| Compound | Symmetry | Case | Functional | Remark | Result |
|---|---|---|---|---|---|
| cubic NiAl | Pm-3m | free-standing 4.05 nm thick (110) film, 20 monolayers, 300 K, transport along [001] | PBEsol on rescaled r2SCAN geometries | not checked against measurements | G_ball/W (ΔE_F = -0.2 eV) 49.9 G₀/nm; G_ball/W (ΔE_F = -0.1 eV) 49.2 G₀/nm; G_ball/W (ΔE_F = +0.1 eV) 47.2 G₀/nm; G_ball/W (ΔE_F = +0.2 eV) 45.9 G₀/nm |
| Si(100)-(2×1), with one Cl on each dimer atom | - | etch step (*Si)2SiCl2 + Cl2(g) → (*Si)SiCl3 + *SiCl (Cl2 breaking the Si-Si back bond; once the site has reacted with 1 Cl2), 1.18 nm² cell | HSE06-D3(BJ)//r2SCAN+rVV10 | r2SCAN+rVV10 missed its lab check on barriers; a lower path may exist; includes the strain of a crowded layer | activation energy E_a, referenced to the adsorbed state 0.69 eV; TS energy relative to separated reactants 0.47 eV; E_a,rev 3.11 eV; overall activation energy, taken as the largest climb from any state to a later one 0.69 eV |
| C54 TiSi2 | Fddd | migration of the F interstitial, path: the lowest for long-range travel along one line | r2SCAN | not checked against measurements | E_m 0.33 eV |
| SrNi2P2 | I4/mmm | - | r2SCAN | - | a-axis lattice constant 3.886 angstrom; lattice constant c 11.114 angstrom |
| chlorinated monoclinic HfO2(-111), with 9.2 Cl per nm² | - | reaction Hf(hfac)* + 3 Cl* → Hf vacancy + HfCl3(hfac)(g) at a top Hf atom (originally bonded to 4 O and 3 Cl), 1.31 nm² cell | r2SCAN+rVV10 | not checked against measurements; includes the strain of a crowded layer; may include a rearrangement of the surface | energy required for desorption of the etch product 2.12 eV |
| amorphous In-Ga-Zn-O (In:Ga:Zn = 4:1:1) | - | O atom (bonded to 2 In, 1 Ga and 1 Zn; 2.78 Å from the defect) at an O vacancy holding one H (charge +1; as H on metal; the missing O was bonded to 2 In, 1 Ga and 1 Zn; nearest metals In at 2.1 Å, Ga at 2.1 Å, In at 2.2 Å, Zn at 2.4 Å and Zn at 3.4 Å) | LAK on r2SCAN geometries | such values missed their lab check; a learned potential made the glass; the sign means little, as η is near 1 | ¹⁷O C_Q -2.30 MHz |
| Al(C2H5)2Cp adsorbed on Al-terminated γ-TiAl(110) | - | - | detailed balance with unit sticking on rev-vdW-DF2 | this method missed its lab check on binding energies; some starts fell apart, so it may be short-lived | log10(k_d/s⁻¹) for desorption at 200 °C 7.1; log10(k_d/s⁻¹) for desorption at 300 °C 9.1; log10(k_d/s⁻¹) for desorption at 400 °C 10.6 |
| Cl_O defect in a-In-Zn-O (In/Zn = 1/1) | - | O site originally coordinated by Zn (1.93 Å) and three In (2.11, 2.13, 2.62 Å), E_F at the CBM, referenced to ½Cl2 and ½O2 | r2SCAN | a learned potential made the glass; not checked against measurements; one site in one model; in a larger cell the conduction band may take its electrons; includes a lasting rearrangement of the glass | ΔE_f (charge -1) 3.15 eV |
| rutile-type TiO2 with 1 Bi on the Ti sublattice and 1 F on the O sublattice per 8-formula-unit cell | - | lowest-energy arrangement identified, zero stress, space group Cm (No. 8), axes of the ideal rutile cell with a ≤ b | r2SCAN+rVV10 | this method missed its lab check; undoped rutile TiO2 comes out much too soft | frequency of the a-polarised soft phonon 210 1/cm; soft phonon frequency for polarization along b 210 1/cm; frequency of the soft mode polarized along c 143 1/cm; proportion of the ionic dielectric response along a arising from the soft phonon 0.50; soft-mode share of the b-axis lattice permittivity 0.50; fractional soft-mode contribution to ε_ion along c 0.16 |
| C | Fd-3m | Cu on C's site, net spin 3 μB at charge 0 and 2 μB at charge -1 | r2SCAN | such energies were too low in their lab check | E_em^vert (e⁻ capture, initial q = 0) 1.93 eV; vertical excitation energy from the defect level to the CBM, initial charge state -1 2.26 eV; E_em for hole capture at q = -1 (vertical, if radiative) 2.10 eV; E_opt (vertical), hole photoionization to the valence band from charge 0 2.43 eV |
| wurtzite BeO with Zn on 33.3% of the cation sites | - | stress-free, one quasi-random Be32Zn16O48 cell, single domain | PBEsol | not checked against measurements | piezoelectric stress coefficient e33 0.67 C m⁻²; piezoelectric stress coefficient e31 -0.39 C m⁻²; piezoelectric stress coefficient e15 -0.25 C m⁻²; e31,f piezoelectric coefficient of a substrate-clamped film -0.61 C m⁻² |
| 4H-SiC(0001) with 1 ML of H (one atop each surface Si) | - | reaction RuO4 → RuO3(H)* + O(H)* (in which its Ru-O bond parts, with what it took from the surface in brackets), A = 0.98 nm² per cell | rev-vdW-DF2//r2SCAN+rVV10 | r2SCAN+rVV10 missed its lab check on barriers; on the hexagonally stacked one of this polytype's two terraces | activation energy E_a referenced to the adsorbed state 0.45 eV; TS energy relative to separated reactants 0.22 eV; largest step barrier relative to a minimum on the path 1.66 eV |
| GaN | P63mc | wurtzite structure, in uniaxial strain normal to (10-10), lateral lattice held | r2SCAN | - | length of the most stretched Ga–N bond at 0% tensile strain 1.949 angstrom; length of the most stretched Ga–N bond at 1.2% tensile strain 1.960 angstrom; length of the most stretched Ga–N bond at 3% tensile strain 1.979 angstrom; length of the most stretched Ga–N bond at 6% tensile strain 2.017 angstrom; length of the most stretched Ga–N bond at 9% tensile strain 2.060 angstrom; length of the most stretched Ga–N bond at 12% tensile strain 2.114 angstrom |
| gaseous Ru(dmamp)2 | - | dmamp: 1-dimethylamino-2-methyl-2-propoxo | ωB97M-V//PBE0-D3(BJ) | - | spin-state splitting E_BS-singlet − E_triplet 10.1 kJ mol⁻¹ |
| tetragonal (P42/nmc) ZrO2 with Lu on 6.25% of the cation sites and Ta on 6.25% of the cation sites | - | stress-free, one quasi-random Zr28Lu2Ta2O64 cell | HSE06 | not checked against measurements | ⟨ε_∞⟩ 4.70 |
| an isolated pair of neutral Br and Lu atoms | - | lowest electronic state found, classical scattering by the repulsive part of the potential, by centre-of-mass energy | scalar-relativistic MP2 | not checked against measurements; less sure, as one determinant describes the pair poorly | MTCS at 100 eV 4.90 Å²; MTCS at 300 eV 3.09 Å²; MTCS at 1000 eV 1.72 Å² |
| transfer of the acetylacetonate ligand from adsorbed Al(CH3CH(CH2)CH3)2(acac) to the Al/Co-terminated CoAl(110) surface to leave adsorbed Al(CH3CH(CH2)CH3)2 | - | acac: acetylacetonate | harmonic transition-state theory on rev-vdW-DF2 | this method missed its lab check on barriers; the program warned about an electronic state; DFT didn't follow the whole path | log10 k_f(200 °C) in s⁻¹ 3.4; log10 k_f(300 °C) in s⁻¹ 5.1; log10 k_f(400 °C) in s⁻¹ 6.2; log10 k_b (s⁻¹ per site, unit coverages) at 300 °C 4.9; log10 of the fraction of gas-phase collisions with the surface that lead to reaction at 300 °C 0.0 |
| Ge in place of one Al atom 4.7 Å below the Al(111) surface | - | - | r2SCAN+rVV10 on rescaled rev-vdW-DF2 geometries | the same calculation in rev-vdW-DF2 missed its lab check on pure metals | E_f(Ge_Al) with respect to solid Ge and Al 0.56 eV |
| threefold-coordinated Si atom bonded to two Si and one O, close to the HfO2/Si(001) interface | - | 0.6 Å into the Si from interface 2, the lower (001) face of Si against HfO2, total charge 0, reaction: Si• + H2 → Si-H + H | HSE06 + transition-state theory with a kT/h prefactor | one path at one site in one model; the released atom ends up bonded, not free; this method missed its lab check | log10 of the ZPE-corrected forward rate constant in s⁻¹ at 125 °C 5.9; log10 of the ZPE-corrected forward rate constant in s⁻¹ at 400 °C 9.0; log10 k_−1 (k_−1 in s⁻¹, reverse step, ZPE-corrected) at 125 °C 5.3; log10 k_−1 (k_−1 in s⁻¹, reverse step, ZPE-corrected) at 400 °C 8.7 |
| the gas-phase oxidative addition Ru(chd)(CO)2 + H2 → RuH2(chd)(CO)2 | - | chd: 1,3-cyclohexadiene | transition-state theory with Eckart tunneling on r2SCAN-D4//ωB97X-D3(BJ) | the same calculation in ωB97M-V missed its lab check on rates; in ωB97M-V at 300 °C it's limited by collisions, so only an upper bound; a lower saddle may exist; overstated, as the saddle lies below the reactants; may be far slower at low pressure | log₁₀ of the second-order rate constant (cm³ molecule⁻¹ s⁻¹) in the infinite-pressure limit at 100 °C -8.8; log₁₀ of the second-order rate constant (cm³ molecule⁻¹ s⁻¹) in the infinite-pressure limit at 200 °C -8.8; log₁₀ of the second-order rate constant (cm³ molecule⁻¹ s⁻¹) in the infinite-pressure limit at 300 °C -9.0; log₁₀ of the second-order rate constant (cm³ molecule⁻¹ s⁻¹) in the infinite-pressure limit at 400 °C -9.3 |
| reaction of Al(N(CH3)2)3* with CuCl* to form Al(N(CH3)2)3Cl* and Cu* on aluminum-terminated θ-CuAl2(001) | - | - | rev-vdW-DF2 | the surface itself rearranges | Cu–Cl distance in the transition state, breaking bond 3.49 angstrom; Al-Cl separation at the saddle point for the nascent bond 2.43 angstrom; absolute value of the transition-state imaginary frequency, frozen slab 37 1/cm; zero-point energy correction to the forward activation energy 0.01 eV |
| amorphous Ga-Zn oxide (Ga:Zn = 5:1) | - | hydroxyl's O at interstitial H (charge -1; with two electrons trapped on metals) | LAK on r2SCAN geometries | such values missed their lab check; a learned potential made the glass; some sites may ionize in a larger cell; some sites include a lasting rearrangement of the glass; most sites are probably less stable than at charge +1 | mean abs(C_Q) of ¹⁷O over 8 sites 7.12 MHz; smallest absolute ¹⁷O quadrupole coupling constant C_Q among 8 sites 6.55 MHz; highest absolute value of C_Q(¹⁷O) across 8 sites 7.76 MHz; 1σ scatter of absolute ¹⁷O C_Q values over 8 sites 0.46 MHz; size of the quadrupole coupling C_Q of ¹⁷O (mean over the 4 sites where it's bonded to 2 Ga) 6.95 MHz; mean magnitude of the ¹⁷O quadrupolar coupling constant C_Q over the 3 sites coordinated by 1 Ga and 1 Zn 7.34 MHz |
| a-InGaZnO4 | - | In atom (with a share of the trapped electrons; neighbours O at 2.13, 2.15 and 2.18 Å; nearest metal Ga at 2.95 Å; 4.61 Å from the defect) at interstitial H (charge -1; as a hydroxyl; nearest metals Ga at 2.2 Å, Ga at 2.5 Å, Ga at 2.7 Å, Zn at 2.8 Å and In at 3.0 Å) | r2SCAN | not checked against measurements; a learned potential made the glass; metals trap two of the electrons, and in HSE06 such forms are almost never as stable as charge +1; includes a lasting rearrangement of the glass; without the cell's charged background, about 0.2 eV higher per unit of positive charge; with the core hole its sign may differ | initial-state In 1s core-level binding energy shift relative to the In average in the defect-free film 0.19 eV; change in the atom's initial-state In 1s binding energy on introducing the defect 0.54 eV |
| tetragonal Zn2SnO4 | P4122 | Sb_Zn defect, 4c Wyckoff site, 4 O neighbors, mean distance 1.99 Å | DD-RSH-CAM | the host's gap may be too wide | trap level E_t − E_v (+3/+1) 2.99 eV; trap depth E_c − E_t (+3/+1) 1.79 eV |
| C_ad on free-standing ML phosphorene | - | - | r2SCAN+rVV10 | - | stable charge state at midgap Fermi level 0.00 e |
| oxygen-deficient Ga-doped rutile TiO2 (2 Ti-site Ga and 1 O vacancy in 8 f.u.) | - | (110) film at a biaxial strain of +2%, lowest-energy atomic arrangement found, space group P1, ideal rutile basis with a ≤ b | PBEsol on r2SCAN+rVV10 geometries | this method missed its lab check; for one orientation of the dopants | clamped-ion permittivity ε_∞,a 5.75; ε^∞_bb 5.97; c-axis electronic dielectric constant 6.88 |
| α-cristobalite SiO2(101) slab terminated by 4.9 single Si–OH groups per nm² of surface | - | etch step (*O)3SiCl + HF(g) + H2O(g) → (*O)2SiClF + *OH + H2O(g) (HF breaking the Si-O back bond, with H2O as the proton's relay), simulation cell of 1.63 nm² | rev-vdW-DF2//r2SCAN+rVV10 | r2SCAN+rVV10 missed its lab check on barriers; a higher saddle may lie on the way; a lower path may exist | forward barrier from the adsorbed state 1.58 eV; barrier height relative to the separated reactants 0.26 eV; reverse activation energy relative to the adsorbed products 0.42 eV |
| P_Si at the Σ3 (112)[1-10] STGB in fluorite-structured CoSi2 | - | on a Si site at a distance of 3.3 Å from the grain boundary plane, 1 solute atom per 1.04 nm² of boundary | r2SCAN | not checked against measurements | E_seg relative to a substitutional site in bulk CoSi2 (negative if bound) 0.05 eV |
| Zn in place of one Co atom in the top plane of the ferromagnetic Co(0001) surface | - | - | r2SCAN+rVV10 on rescaled rev-vdW-DF2 geometries | the same calculation in rev-vdW-DF2 missed its lab check on pure metals | E_sub (Zn from Zn(s), Co to FM Co(s)) -0.43 eV; E_seg (vs. equivalent site 4.0 Å deep, negative when this site is preferred) -0.69 eV |
| hexagonal BN | P-6m2 | - | rev-vdW-DF2 | not checked against measurements | enthalpy of formation at 298 K from α-boron and N2 gas at 1 bar (harmonic approximation) -1.294 eV per atom |
| (-111) surface of β-ZrF4 | - | reaction ZrBr* + 3 F* → Zr vacancy + ZrF3Br(g) at a top Zr atom (originally bonded to 6 F), surface area of 1.80 nm² per cell | RPBE//r2SCAN+rVV10 | not checked against measurements | energy required for desorption of the etch product 0.38 eV |
| N_O defect in a-In-Ga-O (In/Ga = 1/5) | - | relative to half a molecule each of N2 and O2, electron chemical potential at the CBM, O site with original nearest neighbours Ga at 1.85, 1.86 Å and In at 2.18 Å | HSE06 | a learned potential made the glass; not checked against measurements, and a related check on crystals missed; one site in one model | ΔE_f (charge +1) 5.12 eV; ΔE_f (charge -1) 3.88 eV |